Task: estimate the DD-PBE0 on HSE06 geometries result for substitutional Li (Li_C) in C (Fd-3m) (charge 0, spin 3/2, about C3v symmetry, nucleus: C with 4 C at 1.49 to 1.55 Å, 4.16 Å from the atom with the most spin, mean of 3 alike).
Answer: A_iso(¹³C) -4.15 MHz, dipolar part of the ¹³C hyperfine interaction, (A∥ − A_iso)/2 0.85 MHz and integrated spin magnetization in the atom's Voronoi volume 0.006 electrons

Q: What does DD-PBE0 on HSE06 geometries give for a substitutional Ag impurity at the Si site (Ag_Si) in 4H-SiC (4H polytype, charge +1, spin 1, on the hexagonal site of Si, about C1 symmetry, nucleus: C with 4 Si at 1.87 to 1.89 Å, 2.9 Å from the atom with the most spin)?
A: The A_iso(¹³C) is 7.04 MHz, the dipolar part of the ¹³C hyperfine interaction, (A∥ − A_iso)/2 is 2.45 MHz and the integrated spin magnetization in the atom's Voronoi volume is 0.043 electrons.